Computed values

a-SiO2 slab with 4.1 surface OH per nm², reaction [C2H3O2]* + HfCp(OMe)3 → OMe* + [C2H3O2]Hf(C5H5)(OMe)2 (HfCp(OMe)3 = (cyclopentadienyl)trimethoxohafnium) at a full inhibitor layer of acetic acid (bound by AcOH + OH* → C2H3O2* + H2O; 3.4 per nm²), supercell area 1.45 nm², p_gas = 10 Pa / transition-state theory on rev-vdW-DF2//r²SCAN+rVV10 (remark: not checked against measurements; one patch of a glass that a learned potential made; the slab has a lower form; with estimated vibrations) / log10(r_net / s⁻¹) per site at 150 °C, competing reactions neglected: -8.2 / log10(r_net / s⁻¹) per site at 250 °C, competing reactions neglected: -7.7 / log10(r_net / s⁻¹) per site at 350 °C, competing reactions neglected: -7.3
bare W(110), reaction [C2H6N]* + HfCpCl3 → Cl* + [C2H6N]Hf(C5H5)Cl2 (HfCpCl3 = trichloro(cyclopentadienyl)hafnium) at a full inhibitor layer of bis(dimethylamino)dimethylsilane (bound by SiMe2(NMe2)2 → SiC4H12N* + C2H6N*; 1.3 per nm²), 1.48 nm² cell, gas at 10 Pa / transition-state theory on rev-vdW-DF2//r²SCAN+rVV10 (remark: not checked against measurements; a higher saddle may lie on the way; from a constrained structure, not a true saddle; the separated products may be too high; the top may be a constrained point on the way into the layer; with estimated vibrations) / log10(r_net / s⁻¹) per site at 150 °C, competing reactions neglected: -19.6 / log10(r_net / s⁻¹) per site at 250 °C, competing reactions neglected: -16.2 / log10(r_net / s⁻¹) per site at 350 °C, competing reactions neglected: -13.9
bare Ru(0001), reaction HfCp(NMe2)3 → C11H22HfN3* + H* (by C-H scission; HfCp(NMe2)3 = (cyclopentadienyl)tris(dimethylamido)hafnium) at a full inhibitor layer of C6H6 (bound by C6H6 → C6H6*; 2.5 per nm²), less one molecule per cell,, 1.57 nm² cell, gas at 10 Pa / transition-state theory on r²SCAN+rVV10 (remark: not checked against measurements; an unconfirmed saddle; assumes that the H is carried off; the inhibitors move aside, over an unknown barrier; with estimated vibrations) / log10(r_net / s⁻¹) per site at 150 °C, competing reactions neglected: 4.0 / log10(r_net / s⁻¹) per site at 250 °C, competing reactions neglected: 2.5 / log10(r_net / s⁻¹) per site at 350 °C, competing reactions neglected: 1.0
hydroxylated m-ZrO2(-111) with 4.5 × 10¹⁴ bridging OH/cm², reaction Ru(tmm)(CO)3 → Ru(tmm)(CO)2* + CO (Ru(tmm)(CO)3 = tricarbonyl(trimethylenemethane)ruthenium) at a full inhibitor layer of 3-hexyne (bound by hexyne + H* → C6H11*; 3.0 per nm²), less one molecule per cell,, supercell area 1.33 nm², p_gas = 10 Pa / transition-state theory on r²SCAN+rVV10 (remark: not checked against measurements; an unconfirmed saddle; the reference layer relaxed to a lower form; the separated products may be too high; with estimated vibrations) / log10(r_net / s⁻¹) per site at 150 °C, competing reactions neglected: -19.0 / log10(r_net / s⁻¹) per site at 250 °C, competing reactions neglected: -15.5 / log10(r_net / s⁻¹) per site at 350 °C, competing reactions neglected: -13.1
amorphous HfO2 with 6.7 OH per nm², reaction O-H* + HfCp(OMe)3 → O-Hf(OMe)3* + CpH (HfCp(OMe)3 = (cyclopentadienyl)trimethoxohafnium) at a full inhibitor layer of bis(dimethylamino)dimethylsilane (bound by SiMe2(NMe2)2 + H* → SiC4H12N* + C2H7N; 1.7 per nm²), less one molecule per cell,, 1.19 nm² cell, gas at 10 Pa / transition-state theory on r²SCAN+rVV10 (remark: not checked against measurements; a higher saddle may lie on the way; one patch of a glass that a learned potential made; with estimated vibrations) / log10(r_net / s⁻¹) per site at 150 °C, competing reactions neglected: -2.8 / log10(r_net / s⁻¹) per site at 250 °C, competing reactions neglected: -0.6 / log10(r_net / s⁻¹) per site at 350 °C, competing reactions neglected: -1.6
clean TiN(100) surface, reaction [C4H9S]* + TiCl4 → Cl* + [C4H9S]TiCl3 at a full inhibitor layer of butanethiol (bound by BuSH → C4H9S* + ½ H2; 5.6 per nm²), less one molecule per cell,, supercell area 1.78 nm², p_gas = 10 Pa / transition-state theory on r²SCAN+rVV10 (remark: not checked against measurements; from a constrained structure, not a true saddle; its electronic state is in doubt; the reference layer relaxed to a lower form; with estimated vibrations) / log10(r_net / s⁻¹) per site at 150 °C, competing reactions neglected: -7.1 / log10(r_net / s⁻¹) per site at 250 °C, competing reactions neglected: -6.0 / log10(r_net / s⁻¹) per site at 350 °C, competing reactions neglected: -5.2
a-Si3N4 with 4.3 NH2/nm² and 4.3 NH/nm², reaction N-H* + Hf(NMe2)4 → N-Hf(NMe2)3* + HNMe2 (Hf(NMe2)4 = tetrakis(dimethylamido)hafnium) at a full inhibitor layer of trichloro(propyl)silane (bound by Si(nPr)Cl3 + H* → SiC3H7Cl2* + HCl; 2.6 per nm²), less one molecule per cell,, supercell area 1.16 nm², p_gas = 10 Pa / transition-state theory on HSE06-D3(BJ)//r²SCAN+rVV10 (remark: not checked against measurements; its edge-sharing tetrahedra may be unusually reactive; one patch of a glass that a learned potential made; the slab has a lower form; with estimated vibrations) / log10(r_net / s⁻¹) per site at 150 °C, competing reactions neglected: -13.4 / log10(r_net / s⁻¹) per site at 250 °C, competing reactions neglected: -12.2 / log10(r_net / s⁻¹) per site at 350 °C, competing reactions neglected: -11.3
amorphous Al2O3 with 7.2 OH per nm², reaction RuCp2 → Ru(C5H5)* + C5H5* (RuCp2 = bis(cyclopentadienyl)ruthenium), 1.11 nm² cell, gas at 10 Pa / transition-state theory on ωB97M-V//r²SCAN+rVV10 (remark: r2SCAN+rVV10 missed its lab check on sticking probabilities; a higher saddle may lie on the way; one patch of a glass that a learned potential made; the product can fall back, so it assumes a further step that takes 1 s; the saddle covers only part of the step; the saddle may be that of another motion; the slab has a lower form; with estimated vibrations) / log10(r_net / s⁻¹) per site at 150 °C, competing reactions neglected: -38.4 / log10(r_net / s⁻¹) per site at 250 °C, competing reactions neglected: -33.6 / log10(r_net / s⁻¹) per site at 350 °C, competing reactions neglected: -30.4 / log10(r_net / s⁻¹) per site at 450 °C, competing reactions neglected: -28.1
Mo(110)-(2×1)-O (0.5 ML, threefold hollow sites), reaction BuSH → SBu* + H* (by S-H scission, on the surface's metal atoms; BuSH = butanethiol), supercell area 1.12 nm², p_gas = 10 Pa / transition-state theory on rev-vdW-DF2//r²SCAN+rVV10 (remark: this method missed its lab check on sticking probabilities; assumes that the H is carried off; with estimated vibrations) / log10(r_net / s⁻¹) per site at 150 °C, competing reactions neglected: 4.4 / log10(r_net / s⁻¹) per site at 250 °C, competing reactions neglected: 4.4 / log10(r_net / s⁻¹) per site at 350 °C, competing reactions neglected: 4.3 / log10(r_net / s⁻¹) per site at 450 °C, competing reactions neglected: 4.3